According to DFT (r2SCAN), VBi₉O₁₆ in P4/n, No. 85 has a binding energy of a hydrogen-like donor of 15.0 meV, an orbital radius of a hydrogen-like donor of 11.9 Å and a static permittivity that screens a point charge of 40.6.
At the r²SCAN+rVV10 level, AlGaSb₂ in R3m, No. 160 shows a binding energy of a hydrogen-like donor of 4.8 meV, an orbital radius of a hydrogen-like donor of 109.7 Å and a static permittivity that screens a point charge of 13.7.
According to r²SCAN+rVV10, Ga₃In₃Zn₄As₆Te₄ in P1, No. 1 has a binding energy of a hydrogen-like donor of 4.8 meV, an orbital radius of a hydrogen-like donor of 113.4 Å and a static permittivity that screens a point charge of 13.3.
According to DFT (r2SCAN), Ga₂Hg₃S₆ in C2, No. 5 has a binding energy of a hydrogen-like donor of 11.4 meV, an orbital radius of a hydrogen-like donor of 40.9 Å and a static permittivity that screens a point charge of 15.5.
According to DFT (r2SCAN), SnGe₄Si₃ in P-43m, No. 215 has a binding energy of a hydrogen-like donor of 8.9 meV, an orbital radius of a hydrogen-like donor of 54.5 Å and a static permittivity that screens a point charge of 14.9.
At the r²SCAN+rVV10 level, MgBaTe₂ in R-3m, No. 166 shows a binding energy of a hydrogen-like donor of 31.2 meV, an orbital radius of a hydrogen-like donor of 14.3 Å and a static permittivity that screens a point charge of 15.8.
At the DFT (PBEsol) level, Mg₂Tl₂S₃ in R-3m, No. 166 shows a binding energy of a hydrogen-like donor of 25.9 meV, an orbital radius of a hydrogen-like donor of 15.3 Å and a static permittivity that screens a point charge of 17.8.
At the r²SCAN+rVV10 level, Ga₄Zn₃CdSb₄Te₄ in Pm, No. 6 shows a binding energy of a hydrogen-like donor of 5.0 meV, an orbital radius of a hydrogen-like donor of 108.9 Å and a static permittivity that screens a point charge of 13.1.
At the r²SCAN+rVV10 level, ZrS3 in P21/m shows a binding energy of a hydrogen-like donor of 202.4 meV, an orbital radius of a hydrogen-like donor of 3.8 Å and a static permittivity that screens a point charge of 9.6.
At the r²SCAN+rVV10 level, BiAl₂As in I-42d, No. 122 shows a binding energy of a hydrogen-like donor of 7.4 meV, an orbital radius of a hydrogen-like donor of 75.4 Å and a static permittivity that screens a point charge of 13.0.
According to DFT (r2SCAN), Nowotny–Juza ZnLiAs has a binding energy of a hydrogen-like donor of 5.0 meV, an orbital radius of a hydrogen-like donor of 91.3 Å and a static permittivity that screens a point charge of 15.9.
At the DFT (r2SCAN) level, Mg2SnO4 in Pbam shows a binding energy of a hydrogen-like donor of 59.4 meV, an orbital radius of a hydrogen-like donor of 12.1 Å and a static permittivity that screens a point charge of 10.0.